Calculated properties

DD-PBE0 on HSE06 geometries run on monoclinic HfO2, palladium dopant on a hafnium site (Pd_{Hf}), charge +1, spin 1/2, about C1 symmetry, nucleus: O with 1 Pd at 2.01 Å and 2 Hf at 2.32 to 2.33 Å, with the most spin finished: isotropic ¹⁷O hyperfine coupling a = -54.2 MHz, axial ¹⁷O hyperfine coupling b (A∥ = a + 2b) = -124 MHz, quadrupole coupling eQVzz/h of ¹⁷O = -12.0 MHz, net spin on the atom (in its Voronoi cell) = 0.845 electrons
HSE run on β-Ga2O3, chlorine-zinc pair (Cl_{O}–Zn_{Ga}), charge +1, spin 1/2, on the Ga site with 4 O at a mean 1.84 Å and the O site with 3 Ga at a mean 1.91 Å, about C1 symmetry, nucleus: O with 2 Ga at 1.90 to 2.01 Å and 1 Zn at 1.93 Å, with the most spin finished: isotropic ¹⁷O hyperfine coupling a = -72.9 MHz, axial ¹⁷O hyperfine coupling b (A∥ = a + 2b) = -101 MHz, quadrupole coupling eQVzz/h of ¹⁷O = -8.15 MHz, field-gradient asymmetry η = 0.38, net spin on the atom (in its Voronoi cell) = 0.637 electrons, net s spin on the atom (in its PAW sphere) = 0.013 electrons
PBEsol on HSE06 geometries run on hafnium zirconium oxide (HfZrO4) (Pc), aluminum-hydrogen pair (Al_{Zr}–H_{i}), polar orthorhombic phase, Hf and Zr in alternate (001) planes, charge +1, spin 1/2, about C1 symmetry, nucleus: O with 2 Zr at 2.09 to 2.21 Å, 1 Hf at 2.19 Å and 1 O at 2.28 Å, 2.28 Å from the atom with the most spin (remark: a lower, rearranged state exists) finished: isotropic ¹⁷O hyperfine coupling a = -36.5 MHz, axial ¹⁷O hyperfine coupling b (A∥ = a + 2b) = -52.3 MHz, quadrupole coupling eQVzz/h of ¹⁷O = -4.35 MHz, net spin on the atom (in its Voronoi cell) = 0.337 electrons
HSE run on rock salt MgO, boron-titanium pair (B_{Mg}–Ti_{Mg}), charge 0, spin 3/2, about C1 symmetry, nucleus: O with 1 B at 1.54 Å and 5 Mg at 2.08 to 2.33 Å, 4.44 Å from the atom with the most spin (remark: a state with opposed spins is lower; the ground state is unsure) finished: isotropic ¹⁷O hyperfine coupling a = -21.6 MHz, axial ¹⁷O hyperfine coupling b (A∥ = a + 2b) = -2.02 MHz, quadrupole coupling eQVzz/h of ¹⁷O = -4.20 MHz, field-gradient asymmetry η = 0.07, net spin on the atom (in its Voronoi cell) = 0.045 electrons, net s spin on the atom (in its PAW sphere) = 0.007 electrons
HSE run on HfSiO4 (I41/amd), B on Si's site next to interstitial H, charge -1, spin 1/2, about C1 symmetry, nucleus: O with 1 B at 1.44 Å and 2 Hf at 2.12 to 2.26 Å, 1.44 Å from the atom with the most spin (remark: this charge is never the stable one) finished: isotropic ¹⁷O hyperfine coupling a = -39.5 MHz, axial ¹⁷O hyperfine coupling b (A∥ = a + 2b) = -6.31 MHz, quadrupole coupling eQVzz/h of ¹⁷O = -4.22 MHz, field-gradient asymmetry η = 0.84, net spin on the atom (in its Voronoi cell) = 0.044 electrons, net s spin on the atom (in its PAW sphere) = 0.004 electrons
HSE run on cubic Y2O3 (Ia-3), germanium-zirconium pair (Ge_{Y}–Zr_{Y}), charge +1, spin 1/2, on the Y site with 6 O at a mean 2.28 Å and the Y site with 6 O at a mean 2.28 Å, about C1 symmetry, nucleus: O with 3 Y at 2.23 to 2.26 Å and 1 Ge at 2.46 Å, 2.46 Å from the atom with the most spin (remark: this charge is never the stable one) finished: isotropic ¹⁷O hyperfine coupling a = -51.0 MHz, axial ¹⁷O hyperfine coupling b (A∥ = a + 2b) = -14.2 MHz, quadrupole coupling eQVzz/h of ¹⁷O = -1.46 MHz, field-gradient asymmetry η = 0.54, net spin on the atom (in its Voronoi cell) = 0.096 electrons, net s spin on the atom (in its PAW sphere) = 0.006 electrons
HSE run on alpha-Al2O3 (R-3c), hafnium-oxygen pair (Hf_{Al}–O_{i}), charge 0, spin 1/2, about C1 symmetry, nucleus: O with 3 Al at 1.84 to 1.98 Å and 1 O at 1.88 Å, with the most spin (remark: this charge is never the stable one) finished: isotropic ¹⁷O hyperfine coupling a = -61.5 MHz, axial ¹⁷O hyperfine coupling b (A∥ = a + 2b) = -92.3 MHz, quadrupole coupling eQVzz/h of ¹⁷O = -6.53 MHz, field-gradient asymmetry η = 0.59, net spin on the atom (in its Voronoi cell) = 0.527 electrons, net s spin on the atom (in its PAW sphere) = 0.011 electrons
PBEsol on HSE06 geometries run on quartz (SiO2) (P3_221), zirconium-copper pair (Zr_{Si}–Cu_{i}), charge +2, spin 1/2, about C1 symmetry, nucleus: O with 2 Si at 1.68 Å and 1 Cu at 1.92 Å, 1.92 Å from the atom with the most spin finished: isotropic ¹⁷O hyperfine coupling a = -26.0 MHz, axial ¹⁷O hyperfine coupling b (A∥ = a + 2b) = -11.2 MHz, quadrupole coupling eQVzz/h of ¹⁷O = 5.36 MHz, net spin on the atom (in its Voronoi cell) = 0.063 electrons
r²SCAN on HSE06 geometries run on rutile SnO2 (P4_2/mnm), chromium dopant on a tin site (Cr_{Sn}), charge +2, spin 1, about C2v symmetry, nucleus: O with 1 Cr at 1.67 Å and 2 Sn at 2.24 Å, 1.67 Å from the atom with the most spin (remark: in a test radical the isotropic part was over 25% off the all-electron value) finished: isotropic ¹⁷O hyperfine coupling a = 5.72 MHz, axial ¹⁷O hyperfine coupling b (A∥ = a + 2b) = 1.20 MHz
PBEsol on HSE06 geometries run on ZrSiO4 (I41/amd), vacancy of O next to a vacancy of O, charge +1, spin 1/2, about C2v symmetry, nucleus: O with 1 Si at 1.65 Å and 2 Zr at 2.15 to 2.29 Å, 1.65 Å from the atom with the most spin, mean of 2 alike finished: isotropic ¹⁷O hyperfine coupling a = 0.17 MHz, axial ¹⁷O hyperfine coupling b (A∥ = a + 2b) = -4.43 MHz, quadrupole coupling eQVzz/h of ¹⁷O = -2.26 MHz, net spin on the atom (in its Voronoi cell) = 0.028 electrons
r²SCAN on HSE06 geometries run on rutile (TiO2), nickel dopant on a titanium site (Ni_{Ti}), charge -2, spin 1, about D2h symmetry, nucleus: O with 2 Ti at 1.86 to 1.87 Å and 1 Ni at 2.05 Å, 2.05 Å from the atom with the most spin, mean of 4 alike (remark: in a test radical the isotropic part was over 25% off the all-electron value) finished: isotropic ¹⁷O hyperfine coupling a = -20.1 MHz, axial ¹⁷O hyperfine coupling b (A∥ = a + 2b) = -4.25 MHz
HSE run on m-ZrO2, carbon-germanium pair (C_{O}–Ge_{Zr}), charge +1, spin 1/2, on the O site with 4 Zr at a mean 2.21 Å, about C1 symmetry, nucleus: O with 3 Zr at 2.09 to 2.18 Å, 2.73 Å from the atom with the most spin (remark: this charge is never the stable one) finished: isotropic ¹⁷O hyperfine coupling a = -10.8 MHz, axial ¹⁷O hyperfine coupling b (A∥ = a + 2b) = -3.07 MHz, quadrupole coupling eQVzz/h of ¹⁷O = -1.11 MHz, field-gradient asymmetry η = 0.49, net spin on the atom (in its Voronoi cell) = 0.020 electrons, net s spin on the atom (in its PAW sphere) = 0.001 electrons
DD-PBE0 on HSE06 geometries run on hexagonal La2O3 (P-3m1), cobalt dopant on a lanthanum site (Co_{La}), charge -1, spin 3/2, about C3v symmetry, nucleus: O with 5 La at 2.41 to 2.82 Å, 3.55 Å from the atom with the most spin, mean of 3 alike finished: isotropic ¹⁷O hyperfine coupling a = -0.25 MHz, axial ¹⁷O hyperfine coupling b (A∥ = a + 2b) = -0.34 MHz, quadrupole coupling eQVzz/h of ¹⁷O = 1.43 MHz, net spin on the atom (in its Voronoi cell) = 0.002 electrons
DD-PBE0 on HSE06 geometries run on rutile GeO2 (P4_2/mnm), aluminum-aluminum pair (Al_{Ge}–Al_{Ge}), charge -1, spin 1/2, about Cs symmetry, nucleus: O with 3 Ge at 1.89 to 1.90 Å, 2.66 Å from the atom with the most spin, mean of 2 alike finished: isotropic ¹⁷O hyperfine coupling a = -2.60 MHz, axial ¹⁷O hyperfine coupling b (A∥ = a + 2b) = -4.24 MHz, quadrupole coupling eQVzz/h of ¹⁷O = 7.73 MHz, net spin on the atom (in its Voronoi cell) = 0.020 electrons
DD-PBE0 on HSE06 geometries run on wurtzite ZnO (P6_3mc), copper-sulfur pair (Cu_{Zn}–S_{O}), charge 0, spin 1/2, about Cs symmetry, nucleus: O with 4 Zn at 1.96 to 1.98 Å, 5.33 Å from the atom with the most spin, mean of 2 alike finished: isotropic ¹⁷O hyperfine coupling a = -2.83 MHz, axial ¹⁷O hyperfine coupling b (A∥ = a + 2b) = -0.73 MHz, quadrupole coupling eQVzz/h of ¹⁷O = 0.73 MHz, net spin on the atom (in its Voronoi cell) = 0.004 electrons